Calculated properties

PBEsol, with independent particles gives tetragonal YCuIn2 in I4/mmm, tetragonal (gap: HSE06) a thickness giving an optical density (OD) of 3 at a wavelength of 193 nm of 53 nm, an index of refraction of the film at 193 nm of 0.87 and a film extinction coefficient at 193 nm of 2.14.
r²SCAN0 gives monoclinic Sr2Ge3O8 in C2/m, monoclinic a ΔEf of -2.3 eV/atom.
HSE06 predicts that orthorhombic Ca2La2O5 in Cmce, orthorhombic has a volume of 15 A^3/atom.
r2SCAN gives the (102) surface of high-temperature Ru2Ge3 (remark: may be polar) a γ_surf of 1.6 J/m².
r2SCAN gives orthorhombic Zr2ZnN in Cmcm, orthorhombic a bulk modulus K of 150 GPa.
r2SCAN predicts that monoclinic ferric arsenate has a bulk modulus K of 82 GPa.
Meep, on r²SCAN gives Pd7Ag in Fm-3m an extinction ratio of the wire grid at 248 nm of 18.1 dB and a WGP transmittance at 248 nm of 43 %.
r²SCAN+rVV10 predicts that orthorhombic lanthanum dysprosium oxide in Pnma, orthorhombic (remark: 4f moments left out) has a net magnetization of 0.0 μB per atom.